DFT-r2SCAN gives monoclinic Nb2SSe2 (P21/m) (remark: the magnetic order is undecided) a magnetization M of 0.02 Bohr magnetons per atom.

DFT-r2SCAN predicts that orthorhombic SrGa2S4 (strontium gallium sulfide) (Cccm) has a heat of formation of -1.36 eV atom⁻¹.

DFT-r2SCAN gives hexagonal KMgP (P63/mmc) a heat of formation of -0.66 eV atom⁻¹.

an optimally tuned hybrid (PBE-based) gives chalcopyrite AgInSe2 (I-42d) a SR exact-exchange weight from optimal tuning of 31.0 % and a spread of the Wannier function used for tuning of 2.54 Å².